DFT (r2SCAN) gives anatase (TiO2) (metal: Al) a reduction potential vs. Al of 0.75 V and a theoretical Al capacity of the first reduction plateau of 151 mAh/g.